Within RPBE, an ordered alloy with titanium at a site fraction x = 1/16 on the ruthenium sublattice of Ru [P63/mmc, no. 194] (neutral Ru15Ti supercell, space group P-6m2) is found to have an average lattice parameter a referred to the host unit cell of 2.739 Å and an average lattice constant ⟨c⟩ in terms of the host cell of 4.336 Å.

Within RPBE//rev-vdW-DF2, MoO2Br2(ads) → MoOBr2(ads) + O(ads) on MoSi2(112) (tetragonal, Si termination, Cl precoverage 8.1 nm⁻²) (A = 1.24 nm²) (remark: the layer has a lower arrangement that the search missed; the surface itself rearranges; the layer rearranges into a higher form than its reference, and a lower one may exist; may include a further rebuilding of the surface; any barrier to entering the layer is left out) is found to have an apparent activation energy relative to the gas-phase reactant of 2.20 eV.

Within r2SCAN, a substitutional niobium atom in hexagonal Re [P63/mmc, no. 194] is found to have a Bader charge on Nb of 1.16 e, a magnetic moment on the Nb atom of 0 μ_B, an Ω_rel of 3.4 Å³ and a shortest Nb-Re interatomic distance of 2.79 Å.

[AsO(C6H4O2)]⁻ in aqueous solution (trigonal pyramidal, singlet, ligand bound by 2 phenolic O; ligand, in any protonation state: catecholate) was studied in B3LYP-D4/C-PCM with no outer waters, where its bond length As–O(phenolic) equals 1.934 Å and its bond length R(As–O_oxo) equals 1.681 Å.

Arsenic on the oxygen site in α-Al2O3 (net spin moment: 0 μB for charge +1, 1 μB for charge 0) was studied in HSE06 (remark: a lower electronic state was found; such energies were too low in their lab check), where its vertical luminescence energy for conduction-band electron capture, initial defect charge +1 equals 1.75 eV, its Franck-Condon photoionization energy for electron release from charge 0 equals 5.92 eV, its vertical PL energy, valence band hole captured by the defect at q = 0 equals 2.19 eV and its vertical valence-band-to-defect transition energy, initial charge +1 equals 6.36 eV.

An O atom (bonded to 4 In; 3.58 Å from the defect) at an O vacancy (charge 0; the missing O was bonded to 2 In and 1 Ga; nearest metals In at 1.7 Å, Ga at 1.9 Å, In at 2.4 Å, In at 3.4 Å and In at 3.4 Å) in a-In-Ga-O (cation ratio In:Ga = 2:1) was studied in r2SCAN (remark: such values missed their lab check; a learned potential made the glass; it may ionize in a larger cell), where its ¹⁷O quadrupole coupling constant (C_Q) equals 2.74 MHz and its ηQ equals 0.83.

Manganese on the hafnium site in m-HfO2 (q = -2, S = 5/2, without phonon–carrier scattering, n_def = 1×10²⁰ cm⁻³) was studied in r2SCAN + T-matrix and Boltzmann transport (remark: this method missed its lab check on dopants that give free carriers; the defect's scattering is probably a little low; leaves out scattering by the defect's spin or reorientation; the host's anharmonic force constants fit less well than usual), where its average inverse phonon lifetime due to defects at 1.5 THz equals 3.3 ns⁻¹, its average inverse phonon lifetime due to defects at 2 THz equals 10 ns⁻¹, its average inverse phonon lifetime due to defects at 3 THz equals 36 ns⁻¹, its average inverse phonon lifetime due to defects at 4 THz equals 58 ns⁻¹, its average inverse phonon lifetime due to defects at 6 THz equals 49 ns⁻¹ and its average inverse phonon lifetime due to defects at 8 THz equals 90 ns⁻¹.

Within r2SCAN+rVV10 on rev-vdW-DF2 geometries, an ordered monolayer of the sulfonic acid C8H18O3S (R-SO3H → RSO3* + H*, R = octyl, H* on a surface anion) on uncoated wurtzite-phase ZnO (10-10) (molecular coverage 3.98 nm⁻², 2 per periodic cell) (remark: this kind of calculation missed its lab check; such changes were mostly too negative) is found to have a change in work function after coating, taken as the vacuum-level step with band bending neglected of -0.02 eV.

Within r2SCAN, an extra H atom in amorphous TaC (in one cell, at the highest saddle of the easiest endless path, with nearby atoms C 1.44, Ta 1.86, Ta 1.88 Å away, without zero-point energy) (remark: not checked against measurements; the glass itself settled at a site, which makes this unsure; for H in metallic glasses such barriers are mostly above the measured ones; a learned potential made the glass) is found to have a diffusion activation energy of 1.84 eV.

Within HSE06 on r2SCAN geometries, a Ga atom (bonded to 5 O; 3.64 Å from the defect) at interstitial H (charge +1; as a hydroxyl; nearest metals Ga at 2.4 Å, Zn at 2.5 Å, In at 2.9 Å, Zn at 3.0 Å and Ga at 3.3 Å) in amorphous InGaZnO4 quenched at 3 K/ps (remark: such values missed their lab check; a learned potential made the glass; the sign means little, as η is near 1) is found to have a ⁷¹Ga C_Q of -17.6 MHz.

A Zn atom (bonded to 4 O; 3.33 Å from the defect) at an O vacancy holding one H (charge +1; as H on metal; the missing O was bonded to 2 In and 2 Zn; nearest metals Zn at 2.0 Å, In at 2.1 Å, In at 2.4 Å, Zn at 2.5 Å and Zn at 3.5 Å) in amorphous In-Ga-Zn oxide (In:Ga:Zn = 2:1:3) was studied in HSE06 on r2SCAN geometries (remark: such values missed their lab check; a learned potential made the glass), where its C_Q(⁶⁷Zn) equals 22.2 MHz.

Erbium on the tellurium site in alpha-O2Te [P41212, no. 92] was studied in HSE06 (remark: a charge may not be stable; not checked against measurements), where its highest stable defect charge state equals 3 e.

Within RPBE ΔSCF on r2SCAN+rVV10 geometries, a surface Ni atom (bonded to 4 Si, and to 2 C of the adsorbate; 0.3 Å above the adsorbate-free surface's top heavy atom) beside intact adsorbed pyrrole on bare (010) surface of NiSi (space group Pnma, b < a and b < c) (surface coverage 0.89 nm⁻²) (remark: its lab check passed, but had no case like this; the thin slab distorts; the surface is metastable, as it has a lower form) is found to have a nickel 2p3/2 core-electron binding energy shift (ΔCEBE) from the same level in the substrate of -0.47 eV.

Within PBEsol, the band of the Si-H stretch of SiH bonded to three Si (2 modes per cell) at the reacting site after the step SiH2Cl2(g) → SiH2Cl* + Cl* (at two bonded surface atoms (bare Si and bare Ge)) on otherwise H-covered Si(110) (1.3 nm² cell) (remark: the product may have lower forms) is found to have a mean internuclear distance r of the bonds taking part in the stretch of 1.504 Å.

Within binary-encounter-Bethe (BEB) theory on G0W0 levels//ωB97X-D3(BJ), gaseous [TaF5]2 (name: tantalum pentafluoride dimer) (remark: not checked against measurements) is found to have a total electron-impact ionization cross section at 500 eV of 11.4 Å² and a total electron-impact ionization cross section at 1000 eV of 7.33 Å².

Within RPBE//r2SCAN+rVV10, the reaction F* + BF2* → BF3 (ligand's removal by a reducing agent's fragment; following BF3 → BF2* + F*; the grafted B is bonded to two Co of the surface) on bare Co(0001) (0.84 nm² cell) (remark: not checked against measurements) is found to have an E_act of 0.40 eV and a reverse barrier height with respect to the products in their adsorbed state of 0.91 eV.

Within B3LYP-D4/C-PCM with no outer waters, [Bi(C10H12N2O8)(H2O)2]⁻ in aqueous solution (dodecahedral, singlet, ligand bound by 2 amine N and 4 carboxyl O; ligand, in any protonation state: ethylenediaminetetraacetate) is found to have a r(O–H) for the most positive H of 0.971 Å, a vibrational zero-point energy of 743.3 kJ/mol and a CN(Bi) of 8.

an O vacancy near the interface of orthorhombic HfO2(100) on amorphous SiO2 (0.4 Å into the orthorhombic HfO2 from interface 2, at a site bonded to 2 Hf) was studied in TASK (remark: one site in one model; the same calculation in HSE06 missed its lab check), where its U_eff = E(q+1) + E(q−1) − 2E(q) at q = +1 equals -0.12 eV, its U_eff = E(q+1) + E(q−1) − 2E(q) at q = 0 equals 0.98 eV and its U_eff = E(q+1) + E(q−1) − 2E(q) at q = -1 equals -0.27 eV.

Within r2SCAN ΔSCF on r2SCAN+rVV10 geometries, an N atom (in C4H13N2Si; bonded to 2 C and Si) of the adsorbed product of the step O-H* + SiH(NMe2)3 → O-SiH(NMe2)2* + HNMe2 on hydroxylated (001) surface of anatase TiO2 with 4.7 terminal OH groups per nm² (surface coverage 0.78 nm⁻²) (remark: not checked against measurements; the real surface's full reconstruction is left out; the product may have lower forms) is found to have an EB(N 1s) − EB(N 1s, N bonded to 2 C and Si in gas-phase SiH(NMe2)3) of 0.15 eV, an initial-state contribution to the N 1s core-level shift relative to N bonded to 2 C and Si in gas-phase SiH(NMe2)3 of 1.07 eV and a ΔEFS, final-state part of the N 1s CLS referenced to N bound to 2 C and Si in gaseous HSi(NMe2)3 of -0.92 eV.

gaseous BH2(SiMe3) (name: (trimethylsilyl)borane) was studied in binary-encounter-Bethe (BEB) theory on G0W0 levels//ωB97X-D3(BJ) (remark: this method missed its lab check), where its maximum total electron ionization cross section σ_max equals 16.3 Å².

Within r2SCAN+rVV10//rev-vdW-DF2, the elementary step Al(CH3)2Cl* → Al(CH3)Cl* + CH3* on IrAl(110) (Al/Ir termination) precovered with 7.8 CH3 per nm² (A = 1.02 nm²) (remark: the same calculation in rev-vdW-DF2 missed its lab check on clean surfaces' barriers; the barrier may be too high, as the path starts above the reactants' lowest state; a structure isn't fully relaxed; it binds differently on the clean surface; the clean surface's value is doubtful) is found to have a ΔETS relative to the clean surface (gas-phase reference for both) of 3.35 eV.

Within r2SCAN-D4//ωB97X-D3(BJ), the vapor-phase conversion of SnCl4 and BBr3 into SnBrCl3 and BBr2Cl by exchange of ligands (remark: not checked against measurements) is found to have an enthalpy of reaction at 298 K of -25.2 kJ/mol.

Within r2SCAN, zirconium on the silicon site next to an oxygen interstitial in quartz (O2Si) [P3221, no. 154] (μ_tot(q = -1) = 1 μB, μ_tot(q = -2) = 0 μB, q = -2 in a metastable atomic configuration) (remark: other motions may carry the capture; the carrier changes its orbital on the way; one vibration describes it poorly; such barriers missed their lab check, and real ones can be far lower) is found to have a Marcus hole-capture barrier, q = -2 of 0.34 eV.

Within RPBE, cubic RuSi [Pm-3m, no. 221] (under (001)[100] shear, all other stress components relaxed) (remark: past the first instability in r2SCAN) is found to have a shear stress (true) at 14% applied shear strain of 12.2 GPa, a shear stress (true) at 17.5% applied shear strain of 15.4 GPa, a shear stress (true) at 21% applied shear strain of 18.0 GPa, a shear stress (true) at 24.5% applied shear strain of 20.1 GPa, a shear stress (true) at 28% applied shear strain of 21.6 GPa and a shear stress (true) at 31.5% applied shear strain of 22.0 GPa.